Simulation summary

compound, space group, theory, DMFT optical spectral weight below 0.5 eV relative to band theory [%], daylight transmittance of a 10 nm film of the metal from dynamical mean-field theory [%], "solar-weighted absorptance of a smooth, flat surface from dynamical mean-field theory [%]", α_DMFT(λ = 5000 nm) [per μm], DMFT reflectance at 5000 nm [%], PM-phase bandgap E_g in the DMFT calculation of optical spectra [eV]
Sr3LaTi4N8, P21/m, r²SCAN+DMFT at 600 K with no U on the anions, 103, 74, 75, 20.4, 85, 0.0